Calculated properties

Calculations on a neutral H interstitial defect in Sr₂Rh₃PdGe₄ (space group P4̄m2, tetragonal) (supercell size: 30 atoms) with DFT (r2SCAN) yield a maximum host-atom displacement of 0.151 angstrom.
Calculations on a neutral native Ca interstitial in Ca₃Mg₄ (space group P6₃/m, hexagonal) (supercell size: 28 atoms) with DFT (r2SCAN) yield a maximum host-atom displacement of 3.425 angstrom.
With DFT (r2SCAN), we obtain for a neutral Cu interstitial in AgCu2SbS4 (space group I-42m) (32-atom cell) a maximum host-atom displacement of 0.297 angstrom.
Calculations on a neutral Cl vacancy defect in RbLiTeCl₆ (space group P312, trigonal) (supercell size: 27 atoms) with DFT (r2SCAN) yield a maximum host-atom displacement of 0.433 angstrom.
With DFT (r2SCAN), we obtain for a neutral native Se interstitial in Rb₂PdSe₂ (space group Immm, orthorhombic) (supercell size: 35 atoms) a maximum host-atom displacement of 1.126 angstrom.
Calculations on a neutral Nb-on-Ti antisite defect (site 2 of 2) in Zr₂Ti₂NbN₅ (space group R3m, rhombohedral) (supercell size: 40 atoms) with DFT (r2SCAN) (remark: doubtful: the cells may differ in a second way, such as a distortion that only some of them made, so their differences needn't come from the stated change) yield a maximum host-atom displacement of 0.128 angstrom.
With DFT (r2SCAN), we obtain for a neutral Hf interstitial in Hf2Ti4In2C (space group I4/mmm) (36-atom cell) a maximum host-atom displacement of 1.546 angstrom.
Calculations on a neutral O interstitial in Ba2PdCuP2 (space group P-6m2) (24-atom cell) with DFT (r2SCAN) yield a maximum host-atom displacement of 0.120 angstrom.
With DFT (r2SCAN), we obtain for a neutral O interstitial in Cs2ZrO3 (space group Cmcm) (36-atom cell) a maximum host-atom displacement of 0.746 angstrom.
With DFT (r2SCAN), we obtain for a neutral Li interstitial defect in Ga₆N₃P₂As (space group Pm, monoclinic) (supercell size: 24 atoms) a maximum host-atom displacement of 0.185 angstrom.
Calculations on a neutral H interstitial defect in Y₂O₂Te (space group I4/mmm, tetragonal) (supercell size: 25 atoms) with DFT (r2SCAN) yield a maximum host-atom displacement of 0.211 angstrom.
Calculations on a neutral Co interstitial in Sc3CoAl5 (space group Amm2) (36-atom cell) with DFT (r2SCAN) yield a maximum host-atom displacement of 0.406 angstrom.
Calculations on a neutral S vacancy defect (4-fold site) in CaSn₂S₅ (space group Pmmn, orthorhombic) (supercell size: 32 atoms) with r2SCAN+D3(BJ) yield a maximum host-atom displacement of 0.605 angstrom.
Calculations on a neutral native N interstitial in Mo₂N₃ (space group Cm, monoclinic) (supercell size: 30 atoms) with DFT (r2SCAN) yield a maximum host-atom displacement of 0.648 angstrom.
Calculations on a neutral Al vacancy defect (next to 8 Co, 3 Ni and 1 Rh) in RhCo₆Ni₂Al₃ (space group Fmmm, orthorhombic) (supercell size: 36 atoms) with DFT (r2SCAN) (remark: doubtful: the cells may differ in a second way, such as a distortion that only some of them made, so their differences needn't come from the stated change) yield a maximum host-atom displacement of 0.384 angstrom.
With DFT (PBEsol), we obtain for a neutral C interstitial defect in Sr₂AgGe₂ (space group C2/m, monoclinic) (supercell size: 30 atoms) a maximum host-atom displacement of 0.538 angstrom.
With DFT (r2SCAN), we obtain for a neutral native Cu interstitial in CuGa₄Al (space group I4/mcm, tetragonal) (supercell size: 24 atoms) a maximum host-atom displacement of 0.210 angstrom.
Calculations on a neutral H interstitial in Pt7Cu5 (space group Pmm2) (36-atom cell) with DFT (r2SCAN) yield a maximum host-atom displacement of 0.061 angstrom.
Calculations on a neutral native Cu interstitial in CuInTe₂ (space group Pmn2₁, orthorhombic) (supercell size: 32 atoms) with DFT (r2SCAN) yield a maximum host-atom displacement of 0.162 angstrom.
Calculations on a neutral Li interstitial defect in MgS (space group F4̄3m, cubic) (supercell size: 54 atoms) with DFT (r2SCAN) yield a maximum host-atom displacement of 0.117 angstrom.
Calculations on a neutral native Bi interstitial in Y₄Bi₃ (space group I4̄3d, cubic) (supercell size: 28 atoms) with DFT (r2SCAN) yield a maximum host-atom displacement of 1.369 angstrom.
Calculations on a neutral native Zn interstitial in CdZn₂STe₂ (space group I4̄m2, tetragonal) (supercell size: 30 atoms) with DFT (r2SCAN) yield a maximum host-atom displacement of 1.919 angstrom.
With DFT (r2SCAN), we obtain for a neutral N interstitial defect in TaNb₂WP₄ (space group Pmm2, orthorhombic) (supercell size: 32 atoms) a maximum host-atom displacement of 0.131 angstrom.
With r2SCAN+rVV10, we obtain for a neutral O interstitial defect in CaSnBr₄ (space group C2/m, monoclinic) (supercell size: 36 atoms) a maximum host-atom displacement of 1.008 angstrom.
With DFT (PBEsol), we obtain for a neutral Pd vacancy defect (site 2 of 2) in Ba₅Pd₂Sn (space group Fmmm, orthorhombic) (supercell size: 32 atoms) a maximum host-atom displacement of 0.192 angstrom.
Calculations on a neutral N interstitial defect in HfTa₅W₆ (space group C2/m, monoclinic) (supercell size: 24 atoms) with DFT (r2SCAN) yield a maximum host-atom displacement of 0.268 angstrom.
With DFT (r2SCAN), we obtain for a neutral native Zn interstitial in Hf₂Au₈Zn (space group C2/m, monoclinic) (supercell size: 33 atoms) a maximum host-atom displacement of 0.516 angstrom.
With DFT (r2SCAN), we obtain for a neutral native Ge interstitial in BaGa₂Ge₂ (space group Cmcm, orthorhombic) (supercell size: 30 atoms) a maximum host-atom displacement of 0.281 angstrom.
With hybrid DFT (HSE06), we obtain for a neutral native Cd interstitial in CdZn₂Se₃ (space group I4̄m2, tetragonal) (supercell size: 30 atoms) a maximum host-atom displacement of 0.250 angstrom.
With DFT (r2SCAN), we obtain for a neutral H interstitial in ScBiS2 (space group P1) (32-atom cell) (remark: doubtful: a reported test of magnetic order or of stability may not show what is said of it) a maximum host-atom displacement of 2.230 angstrom.
With r2SCAN+D3(BJ), we obtain for a neutral native As interstitial in As (space group P3̄m1, trigonal) (supercell size: 36 atoms) a maximum host-atom displacement of 1.781 angstrom.
With DFT (PBEsol), we obtain for a neutral Ca interstitial in CaHfAg2Sb4 (space group P4mm) (32-atom cell) a maximum host-atom displacement of 2.090 angstrom.